DFT results

In the lab, Zn2In2S5 (R3m) shows a band gap of 2.62 eV (IIIa, 300 K, direct, E perpendicular to c, reflection). HSE06 predicts that Zn2In2S5 (space group R3m) has a calculated minimum direct band gap of 0.71 eV.

PBE gives Pa₂Re (space group P6/mmm) an atomic volume of 20.2 Å^3/atom.

RPBE gives Y₂Th₅O₁₃ (space group P1) (compare: mixture) a V0 (RPBE) of 15.48 Å^3/atom and an energy of formation E_f at the RPBE level of -3.576 eV/atom.

r2SCAN gives GdCoC₄ (space group Cmmm) (remark: the magnetic order is undecided) a largest atomic magnetic moment of 6.97 μB, a volume magnetization μ0M of 1.17 T, a magnitude of the spin polarization at the Fermi level of 47 % and a lowest energy among non-FM spin configurations, referenced to FM of 1 meV per magnetic atom.

r2SCAN gives LiCuCoF₆ (space group P4₂nm) an atomic volume of 10.5 Å^3/atom.

In experiments on Zr5Al3 (phase not stated), the density is 5.392 g/cm³ (X-ray density). r2SCAN gives Zr₅Al₃ (space group I4/mcm) a ρ_calc of 5.38 g/cc, an E_hull (compound itself excluded from the hull) of 23 meV/atom, an energy of cohesion of 5.33 eV/atom and a density of states at the Fermi energy of 0.64 per eV per atom.

r2SCAN predicts that Ca3La3Sb4 (space group P4/nmm) has a net magnetic moment μ of 0.01 μ_B/atom.

HSE06 predicts that ReSeI (space group I-4m2) has a calculated minimum direct band gap of 0.91 eV.

r2SCAN predicts that ordered CuAs₀.₅P₁.₅ (space group P1̄) has an E_f of -0.12 eV/atom.

r2SCAN gives BaRhSi (space group P4/nmm) an E_f of -0.85 eV/atom.

r²SCAN+rVV10 gives Pd₅Cl₁₄ (space group C2/m) a ρ_calc of 3.92 g/cc, an E_hull (compound itself excluded from the hull) of 49 meV/atom and an energy of cohesion of 2.76 eV/atom.

r2SCAN predicts that Fe7Ge (space group Im-3m) has an E_f of -0.05 eV/atom.